Simulation summary

| crystal | space group | case | theory | remark | result |
|---|---|---|---|---|---|
| bare W(110) | - | surface W atom (bonded to 10 W, and to Cl of the adsorbate; level with the adsorbate-free surface's top heavy atom; one of 3 alike) beside intact adsorbed SiHCl3, coverage 0.88 per nm² | PBEsol ΔSCF on r²SCAN+rVV10 geometries | its lab check passed, but had no case like this; at best metastable, as a reacted form is lower | Fermi-referenced W 4f7/2 XPS binding energy calibrated to a single measured peak 31.23 eV; W 4f7/2 binding energy shift relative to the substrate peak -0.16 eV |
| adsorbate-free Ru(0001) | - | C atom (bonded to H and 2 C) of intact adsorbed pyridine, areal coverage of 0.99 per square nanometer | r²SCAN+rVV10 | - | bond length d(C-H) 1.09 Å; shortest C-C bond distance 1.43 Å; longest C-C bond distance 1.44 Å; vertical position with respect to the top non-H surface atom prior to adsorption 2.1 Å |
| InGaZnO4 (indium gallium zinc oxide) | P2/m | In-site W complexed with an In-site vacancy (W_In–V_In), Ga and Zn ordered in rows, charge +2, spin 1, on the In site with 6 O at a mean 2.19 Å and the In site with 6 O at a mean 2.19 Å, about C2 symmetry, nucleus: W with 6 O at 1.80 to 2.07 Å, part of the defect, 5.2 Å from the atom with the most spin | HSE06 | transition-metal guests' couplings missed their lab check; the isotropic part lacks core polarization; in a test radical the isotropic part was over 25% off the all-electron value | b(¹⁸³W) (hyperfine tensor with A∥ = a + 2b) 0.01 MHz |
| gaseous aluminium trichloride (AlCl3) | - | Cl atom (bonded to Al; one of 3 alike), isolated-molecule calculation | PBEsol ΔSCF on r²SCAN+rVV10 geometries | its lab check passed, but lacked some of these elements | chlorine 2p3/2 ionisation energy referred to the vacuum level and calibrated against one measured line 206.44 eV; E_B(Cl 2p3/2) − E_B(Cl 2p3/2, Cl bonded to H in HCl gas) -0.95 eV |
| SiO2/Si(110) | - | Si atom (bonded to 3 O at 1.61 to 1.64 Å and 1 Si at 2.38 Å; 1.1 Å from the defect's centre; 4.1 Å into the amorphous SiO2 from the interface) at an O vacancy (charge 0; 4.7 Å into the amorphous SiO2 from the interface) in a stack | HSE06 ΔSCF | atoms' shifts narrowly missed their lab check; one small model of the interface; the frozen core made Si's shifts 12% too large in test molecules; includes this model's interface dipole | Si 2p XPS chemical shift from the mean binding energy inside the defect-free silicon 3.06 eV |
| H-terminated Si(111) (one H per surface Si atom) | - | etch step (*Si)3Si• + Br2(g) → (*Si)3SiBr + Br(g) (the dangling bond taking Br from Br2), 1.15 nm² slab model | HSE06-D3(BJ)//r²SCAN+rVV10 with a CCSD(T) cluster correction | not checked against measurements; its electronic state is in doubt | E_des of the gaseous product 0.25 eV |
| dissociation of adsorbed SiI2CH3 to adsorbed CH3 and SiI2 on Si-terminated TiSi(210) (lattice constants b < c < a) | - | - | harmonic transition-state theory on rev-vdW-DF2 | this method missed its lab check on barriers; further bonds break past the saddle | log10 of the forward rate constant in s⁻¹ at 200 °C -5.5; log10 of the forward rate constant in s⁻¹ at 300 °C -2.3; log10 of the forward rate constant in s⁻¹ at 400 °C 0.0 |
| a-SiO2 with OH coverage of 4.1 nm⁻² | - | N atom (in C6H16HfN2; bonded to 2 C and Hf; one of 2 alike) of the adsorbed product of the step O-H* + O-Hf(NEtMe)3* → (O)2Hf(NEtMe)2* + HNEtMe (earlier: Hf(NEtMe)4 binds at O-H and loses NEtMe as HNEtMe), areal coverage of 0.69 per square nanometer | HSE06 ΔSCF on r²SCAN+rVV10 geometries | its lab check passed, but had no case like this; one small patch, and a learned potential made the glass; the surface is metastable, as it has a lower form; the product may have lower forms | N 1s BE (vs. E_vac of the adsorbate-free surface, one-point calibration to experiment) 403.29 eV |
| aqueous [As(HPO4)(OH)2]⁻ | - | trigonal pyramidal, singlet, ligand bound by 1 phosphoryl O, protonated at phosphoryl O; ligand, in any protonation state: phosphate | ωB97M-V/SMD//B3LYP-D4 with no outer waters | - | IAO charge on As 1.39 e; sum of IAO partial charges over the atoms of the HPO4 ligand -1.47 e; average IAO charge per hydroxide ligand -0.46 e; max q_IAO(H) 0.413 e |
| silicon nitride Si-N scission by HF2⁻ with NH4⁺ (aqueous, cluster model Si(NH2)3-NHSiH3) | - | microsolvated by 3 additional H2O, c(preassociated etchant) = 1 mol/L, associative path | LC-ωPBE-D3(BJ)/SMD//B3LYP-D4 | this method missed its lab check | G_rel of the product complex (25 °C, reference: infinitely separated reactants) -54.8 kJ/mol |
| NbSi2 (niobium disilicide) | P6_422 | (10-12) surface plane, outer planes as cut: NbSi/Si/Si/Si at depths of 0.0/0.4/0.8/0.9 Å | r²SCAN+rVV10//rev-vdW-DF2 | not checked against measurements; the surface reconstructs far from this termination | surface energy (at mid-range chemical potentials) 2.58 J m⁻² |
| reaction Rh(Me-amd)* + H* → Rh* + HMe-amd* on Si-terminated MnP-type RhSi(011) (axes b < a < c) | - | HMe-amd: N,N'-dimethylacetamidine, Me-amd: N,N'-dimethylacetamidinate | r²SCAN+rVV10//rev-vdW-DF2 | this method puts whole depositions too far uphill | reaction energy with each species adsorbed separately 0.54 eV |
| first transition state in the aqueous cleavage of the Si-H bond of SiH(SiH3)2-H (a cluster model of silicon) by HF2⁻ | - | 2 further explicit waters, etchant at 1 mol/L, associative path; at this point: Si-F forms | B3LYP-D4/C-PCM | - | Si(central)–H(leaving) bond length 1.532 Å; magnitude of the imaginary wavenumber 94 cm^-1; bond-forming Si–F distance 2.264 Å; ∠(incoming group···central atom–leaving group) 178 degrees |
| bare Cu(111) | - | tricarbonyl(trimethylenemethane)ruthenium adsorbed on a full inhibitor layer of butylphosphonic acid (bound by BuPO3H2 → PC4H10O3* + ½ H2; 5.4 per nm²), less one molecule per cell,, 1.48 nm² cell, gas at 10 Pa | transition-state theory on r²SCAN+rVV10 | not checked against measurements; the reference layer relaxed to a lower form; with estimated vibrations | log10 of the equilibrium fractional coverage by the intact molecule at 250 °C, ignoring reactions -10.0 |
| the gas-phase reaction Al(OMe)3 + H2S → Al(OMe)2(SH) + MeOH | - | - | r²SCAN-D4//PBE0-D3(BJ) | not checked against measurements; the saddle lies below the separated products; the reactants first form a complex; the barrier from the reactants' complex may be much higher | single-step enthalpy barrier at 298 K from separated reactants -36.8 kJ/mol |
| gas-phase reaction Al(CH3CH(CH2)CH3)2(CH3) → Al(CH3CH(CH2)CH3)2 + CH3 | - | - | ωB97M-V//PBE0-D3(BJ) | not checked against measurements | ΔH_298K of reaction 358.1 kJ/mol |